Computed values

[B3LYP-D4/C-PCM with 12 explicit outer waters] aqueous [Co(SO4)2(H2O)4]⁻, octahedral, singlet, ligand bound by 2 sulfuryl O; ligand, in any protonation state: sulfate: mean Co–O_sulfuryl distance = 1.902 Å, mean bond length ⟨Co–O_w⟩ = 1.925 Å, total number of HBs donated to the outer solvating waters = 4, hydrogen-bond number N_HB (donor: outer waters, acceptor: solute) = 9